the gas-phase reaction Al(CH3CH(CH3)O)(CH3)2 + SiH3OH → Al(OSiH3)(CH3)2 + CH3CH(CH3)OH (second reactant: a molecular model of a lone silanol, in its smallest model; surface modeled: silica) was studied in ωB97X-D3(BJ), where its ΔS_rxn at 298 K and 1 bar equals 15.5 J/(mol K) and its zero-point vibrational energy contribution to the heat of reaction equals 2.5 kJ/mol. Within ωB97X-D3(BJ), the gas-phase reaction Si(CH3)3(N(CH3)2) + Si(O)(OSiH3)3 → Si(CH3)3(N(CH2)(CH3)) + Si(OH)(OSiH3)3 (second reactant: a molecular model of a non-bridging oxygen, which is an Si-O radical; surface modeled: silica) is found to have a ΔS_rxn at 298 K and 1 bar of 0.8 J/(mol K) and a zero-point vibrational energy contribution to the heat of reaction of -4.8 kJ/mol. the gas-phase reaction MoOF4 + Si(OH)(OSiH3)3 → MoO(OH)F3 + SiF(OSiH3)3 (second reactant: a molecular model of a lone silanol; surface modeled: silica) was studied in ωB97X-D3(BJ), where its ΔS_rxn at 298 K and 1 bar equals -1.8 J/(mol K) and its zero-point vibrational energy contribution to the heat of reaction equals -0.8 kJ/mol. the gas-phase reaction Hf(CH3)2Cp2 + Si(OH)(OSiH3)3 → Hf(OSi(OSiH3)3)(CH3)Cp2 + CH4 (second reactant: a molecular model of a lone silanol; surface modeled: silica) was studied in ωB97X-D3(BJ), where its ΔS_rxn at 298 K and 1 bar equals -84.1 J/(mol K) and its zero-point vibrational energy contribution to the heat of reaction equals 3.7 kJ/mol. the gas-phase oxidative addition of Si2H6 to NiCl2 to form Ni(SiH3)2Cl2 was studied in ωB97X-D3(BJ), where its ΔS_rxn at 298 K and 1 bar equals -147.5 J/(mol K) and its zero-point vibrational energy contribution to the heat of reaction equals 8.0 kJ/mol. the gas-phase protolysis CoCp2 + HCOOH → Co(HCOO)Cp + CpH was studied in ωB97X-D3(BJ), where its ΔS_rxn at 298 K and 1 bar equals 41.1 J/(mol K) and its zero-point vibrational energy contribution to the heat of reaction equals -2.3 kJ/mol. Within ωB97X-D3(BJ), the gas-phase reaction Al(CH3CH(CH3)O)(CH3)2 + Si(OCH3)(OSiH3)3 → Al(OSi(OSiH3)3)(CH3)2 + CH3CH(CH3)OCH3 (second reactant: a molecular model of a methoxy group; surface modeled: silica) (remark: the new group bends back onto the metal, which a surface may not allow) is found to have a ΔS_rxn at 298 K and 1 bar of -48.8 J/(mol K) and a zero-point vibrational energy contribution to the heat of reaction of 4.6 kJ/mol. the gas-phase reaction SiCl3(CH2CH2CH3) + Si(OCH3)(OSiH3)3 → Si(OSiH3)3(OSiCl2(CH2CH2CH3)) + CH3Cl (second reactant: a molecular model of a methoxy group; surface modeled: silica) was studied in ωB97X-D3(BJ), where its ΔS_rxn at 298 K and 1 bar equals -54.4 J/(mol K) and its zero-point vibrational energy contribution to the heat of reaction equals -0.7 kJ/mol.